First-principles data

ZrSi2 (space group Cmcm), Pt migration by the vacancy mechanism, on Si's site, paired with a vacancy of Si, axes c < a < b | r2SCAN (remark: not checked against measurements; activation energies built on it missed their lab check) | diffusion barrier along [001]: 1.67 eV | upper limit of the migration energy within the (010) plane: 1.72 eV | upper bound on the migration barrier for three-dimensional diffusion: 2.17 eV | highest transition-state energy among the impurity hops, referenced to the ground-state impurity–vacancy complex: 1.56 eV
excess chlorine atom in a-Ta50N32O18, in one cell, at the highest saddle of the easiest endless path, with nearby atoms Ta 2.32, Ta 2.43, N 2.53, N 2.54, Ta 2.68, Ta 2.78 Å away, without zero-point energy | RPBE on rescaled r2SCAN geometries (remark: not checked against measurements; for H in metallic glasses such barriers are mostly above the measured ones; a learned potential made the glass) | permeation activation energy (per atom, referenced to gas-phase Cl2): 2.90 eV